{"formula": "Co3F4O2", "sg": "P2_1/c", "case": "element: Co", "xc": "r2SCAN+U+V", "mean U by linear response in r2SCAN [eV]": 6.58, "mean V to the ligands by linear response in r2SCAN [eV]": 1.00}